Compound  System  Theory  Remark  Screening component of the substrate-referenced zinc 2p3/2 binding-energy shift [eV]
hydroxylated wurtzite ZnO(0001), with 5.6 bridging OH per nm²  surface Zn atom (bonded to 3 O, and to O of the adsorbate; 1.4 Å below the adsorbate-free surface's top heavy atom) beside intact adsorbed acetylacetone (enol), coverage 0.92 per nm²  r²SCAN ΔSCF on r²SCAN+rVV10 geometries  the slab has an unscreened polarization field; at best metastable, as a reacted form is lower; a bond of the surface opens  0.16